Calculated properties

Task: estimate the r²SCAN result for Ba2MgRe2N6 [R-3m].
Answer: calculated energy gap 1.8 eV